compound	symmetry	functional	result	experiment
tetragonal ordered CdTe0.25Se0.25S0.5	I-42m, no. 121	r2SCAN+rVV10	density 5.33 g/cm³; energy above competing phases 24 meV/atom; cohesive energy 2.76 eV/atom	-
CaCuBi	P63/mmc	r2SCAN+rVV10	density 7.10 g/cm³; cohesive energy 3.54 eV/atom; states at Fermi level 0.03 per eV per atom	-
trigonal AuNi2Co3Te2	P3m1, no. 156	r²SCAN	density 8.69 g/cm³; energy above competing phases 159 meV/atom; cohesive energy 3.87 eV/atom; states at Fermi level 0.69 per eV per atom	-
orthorhombic ZnSiN2	Pna21, no. 33	r2SCAN+rVV10	density 4.94 g/cm³; energy above competing phases -212 meV/atom; cohesive energy 5.05 eV/atom	-
α-MoTe2	-	r2SCAN+rVV10	density 7.54 g/cm³; energy above competing phases -78 meV/atom; cohesive energy 3.94 eV/atom	density 7.7 g/cm³ (hexagonal, 298 K), cohesive energy 4.05 eV per atom (heats of formation)
Cu5TaO6	C2/c	r2SCAN+U+rVV10	density 6.96 g/cm³	-
monoclinic Al15Hg2Ag15O32	Cm, no. 8	r²SCAN	density 6.74 g/cm³; energy above competing phases 40 meV/atom; cohesive energy 4.98 eV/atom	-
Na3W10Si16	I4/mmm	r2SCAN+rVV10	density 8.84 g/cm³; energy above competing phases 73 meV/atom; cohesive energy 5.87 eV/atom; states at Fermi level 0.23 per eV per atom	-
CuAsTe	P21/m	r²SCAN	density 5.57 g/cm³; energy above competing phases 110 meV/atom; cohesive energy 2.97 eV/atom; states at Fermi level 0.12 per eV per atom	-
KBa3(CN2)(N3)F4	Cmme	r2SCAN+rVV10	density 4.10 g/cm³; energy above competing phases 24 meV/atom; cohesive energy 5.20 eV/atom	-
rhombohedral VAl2Te4	R-3m, no. 166	r2SCAN+rVV10	density 4.89 g/cm³; energy above competing phases 1 meV/atom; cohesive energy 3.76 eV/atom	-
Ba5Au6	Cmmm	r²SCAN	density 8.67 g/cm³; energy above competing phases 3 meV/atom; cohesive energy 3.59 eV/atom; states at Fermi level 0.60 per eV per atom	-